Computed values

Task: estimate the r2SCAN+rVV10 result for a Ni-on-Co substitution in a sheet of CoO2 (1 out of 12).
Answer: substitution energy 0.36 eV

Q: What does r2SCAN give for the (010) surface of TiCoAl4 (space group Amm2) (3.9 Å film)?
A: The work function is 4.35 eV.

Q: What does vdW-DF-cx give for an Ir-on-Nb substitution in A15 Nb3Au (1 out of 24)?
A: The N(E) within ~0.4 eV of EF is 1.100 states/eV per atom.

Task: estimate the PBEsol result for the (001) surface of Ni4Cu4Zn (space group I4/mmm) (7.1 Å film).
Answer: work function 4.92 eV

Q: What does MS0 give for a neutral Rb vacancy in Cs3RbHg2Sn2 (space group Pm) (32-atom cell)?
A: The total spin magnetic moment of the cell is 1 Bohr magnetons and the highest spin moment of any atom is 0.085 Bohr magnetons.

Task: estimate the optB88-vdW result for a neutral Ge vacancy (next to 2 Ge and 2 Si) in Sn5Ge4Si3 (space group Cm) (36-atom cell, from the pure elements) (remark: doubtful: it includes the strain energy of another functional's geometry).
Answer: energy of formation -0.47 eV

Q: What does PBEsol give for Nd2Al2SiGe3 (space group P3m1)?
A: The V/N is 21.0 Å3/atom.

Task: estimate the r2SCAN result for tetragonal BaAgCuSb2 (space group P4/nmm).
Answer: lattice parameter a 4.772 Å and lattice constant c 11.08 Å

Task: estimate the HSE06 result for the (0 1 0) surface plane of orthorhombic Rh2B (space group Pnma) (thickness t = 7.5 Å).
Answer: N(E) within ~0.2 eV of EF 0.621 states/eV per atom

Q: What does TM give for VGeO4 (space group I41md) (remark: doubtful: it includes the strain energy of another functional's geometry)?
A: The E_f is -2.12 eV/atom.

Task: estimate the HSE06 result for the (0 1 0) surface plane of orthorhombic BeCdSe2 (space group Pmc21) (thickness t = 7.0 Å).
Answer: surface energy 0.38 J/m2

Task: estimate the v2-sregTM result for the (110) surface of Ga2NP (space group Pmc21) (15.2 Å film).
Answer: ionization energy 5.33 eV

Task: estimate the AM05 result for rhombohedral Cd4ZnSe2Te3 (space group R3m).
Answer: computed bandgap 0.35 eV

Task: estimate the MS-PBEl result for a sheet of ZrSeTe (remark: doubtful).
Answer: ionization energy 4.81 eV

Q: What does r2SCAN+SOC give for the (0001) surface of Nb2W3Mo4 (space group P-3m1) (16.6 Å film)?
A: The N(E) within ~0.2 eV of EF is 0.591 states/eV per atom.

Task: estimate the r2SCAN+D3(BJ) result for a 2D sheet of orthorhombic At (space group Cmce) (4 ML).
Answer: cleavage energy 0.25 J/m2

Q: What does LDA give for Pu2Pt (space group Pnma)?
A: The N(E) within ~0.4 eV of EF is 3.333 states/eV per atom, the spin polarization near EF is 76.15 % and the highest spin moment of any atom is 4.896 Bohr magnetons.

Task: estimate the HSE06 result for a neutral Zn antisite on the Fe site in tetragonal Y4FeZn3 (space group P4/mmm) (32-atom simulation cell) (remark: doubtful: the cells may be in different spin or electronic states, so their differences needn't come from the stated change).
Answer: N(E) within ~0.4 eV of EF 0.613 states/eV per atom, spin polarization near EF -2.70 %, total spin magnetic moment of the cell 3.945 Bohr magnetons and highest spin moment of any atom 2.884 Bohr magnetons

Q: What does PBEsol give for W2Ru5Co (space group Amm2)?
A: The N(E) within ~0.4 eV of EF is 0.918 states/eV per atom.

Q: What does r2SCAN+D4 give for a neutral Ga antisite on the In site (site 1 of 2) in orthorhombic In3Ga2N5 (space group Imm2) (supercell size: 30 atoms, reference: pure elements)?
A: The energy of formation is -1.00 eV.

Q: What does r2SCAN+D4 give for an As-on-Te substitution in monoclinic CsNaHgTe2 (space group C2/m) (1 out of 12)?
A: The computed HOMO-LUMO gap is 0.577 eV.

Q: What does SCAN give for monoclinic Pd5Ag2Bi (space group C2/m)?
A: The N(E) within ~0.4 eV of EF is 0.426 states/eV per atom.

Q: What does r2SCAN+D3(BJ)-ATM give for the (010) surface of BaTiO3 (space group C2/c) (10.8 Å film)?
A: The CBM depth below vacuum is 1.45 eV.
Experimentally, BaTiO3 (phase not stated) has an electron affinity of 3.82 eV (conduction band minimum relative to vacuum).

Q: What does SevenNet-0 (machine-learned potential) give for a neutral Au antisite on the Br site (site 2 of 2) in orthorhombic Cs4AuBr3 (space group Cmmm) (supercell size: 32 atoms, reference: pure elements)?
A: The energy of formation is 3.11 eV.

Task: estimate the PET-MAD-S 1.6+D3(BJ) (machine-learned potential) result for Mg substituting for Zn (site 2 of 2) in Zn3Sn2O7 (space group Cmc21) (1 in 12).
Answer: substitution energy -2.84 eV

Q: What does HSE06 give for Re substituting for Mo (6-fold site) in Mo5Ge3 (space group C2/c) (1 in 20) (remark: doubtful: the cell isn't fully relaxed)?
A: The N(E) within ~0.4 eV of EF is 0.518 states/eV per atom.

Task: estimate the HSE06 result for the (0 0 1) surface plane of tetragonal InP (space group P42/mnm) (thickness t = 10.4 Å).
Answer: mean NN distance 2.511 Å, vertical distance between the film's topmost and bottommost nuclei 8.731 Å and shortest interatomic distance d_min 2.478 Å

Task: estimate the MACE-MPA-0 (machine-learned potential) result for Ni substituting for Ti in ZrTiTe4 (space group P2/m) (1 in 4) (remark: doubtful: it includes the strain energy of another functional's geometry).
Answer: substitution energy 2.45 eV

Q: What does LDA give for tetragonal MgCdPbHgSe4 (space group I-4)?
A: The V/N is 29.7 Å3/atom.

Task: estimate the r2SCAN-L result for a neutral C interstitial in Zr2NiAu3Al2 (space group P3m1) (32-atom cell).
Answer: N(E) within ~0.4 eV of EF 0.422 states/eV per atom

Task: estimate the PBEsol result for Ca2AlBiO6 (space group P21/c).
Answer: Debye temperature from elastic constants 544.0 K

Task: estimate the HSE06 result for the (1 0 0) surface plane of tetragonal LuCo2Ge2 (space group I4/mmm) (thickness t = 5.8 Å).
Answer: work function 4.13 eV